Crystal, Symmetry, System, Functional, Remark, Result
ZnInGaO4, "R3m, #160", "Be atom occupying a Ga lattice site, ordered host, 1×10²⁰ defects per cm³ in charge state -1, at 300 K, within the RTA, excluding free-carrier scattering", PBEsol (partly with r2SCAN force constants) + T-matrix and Boltzmann transport, "the same calculation in r2SCAN missed its lab check on dopants that give free carriers; the defect's scattering is probably a little low; the real, disordered material conducts heat much less well", frequency below which phonons carry 50% of the heat 1.4 THz; phonon MFP at 50% thermal conductivity accumulation 240 nm
α-cristobalite SiO2(101) slab with single (Q3) silanols at a coverage of 4.9 nm⁻², -, "N atom (in C16H42N4Zr; bonded to 2 C and Zr; one of 2 alike) of reacted Zr(NEt2)4 (turned into C16H42N4Zr (with H2 from the slab, on O)), adsorption density 0.61 nm⁻²", HSE06 ΔSCF on r2SCAN+rVV10 geometries, not checked against measurements; other products may be lower, core-level N 1s binding-energy shift (relative to N bonded to 2 C and Zr in gaseous Zr(NEt2)4) 0.87 eV
HfO2, "Pca21, #29", interstitial Cr, r2SCAN meta-GGA, -, "Q_Bader(Cr), q = +5 2.13 e; Q_Bader(Cr), q = +4 1.97 e; Q_Bader(Cr), q = +3 1.75 e; Q_Bader(Cr), q = +2 1.42 e; Q_Bader(Cr), q = +1 1.11 e; Q_Bader(Cr), q = 0 0.87 e"
cyclo[C(CH2CH3)(O)CCCHCH]* + O* → cyclo[C(CH2CH3)(O)CCCCH]* + OH* on Ru(10-15), -, -, rev-vdW-DF2, this method missed its lab check, activation energy Ea (reference: reactants adsorbed separately) 1.81 eV